First-principles data

We ran HSE06 on r2SCAN geometries on an In atom (bonded to 5 O; 3.63 Å from the defect) at interstitial H (charge +1; as a hydroxyl; nearest metals Zn at 2.5 Å, Ga at 2.5 Å, Zn at 2.5 Å, Ga at 2.7 Å and Zn at 3.0 Å) in amorphous InGaZnO4 of low density (5.53 g/cm³) (remark: such values missed their lab check, which had only other elements; a learned potential made the glass) and found that its ¹¹⁵In NQCC (C_Q) is 551 MHz.